Simulation summary

Compound	Space group	Functional	Remark	Mean atomic volume [Å^3/atom]
Cr$_{5}$MoSi$_{2}$	P$\bar{4}$m2	HSE12s+SOC	-	11.5
BeCd3TeS3	R3m	r²SCAN	doubtful: two programs disagree under PBEsol	24.3
MgZn4Te4S	I-4	LDA	-	26.3
TaNb2Mo3	Cmmm	GGA-PBEsol	-	16.3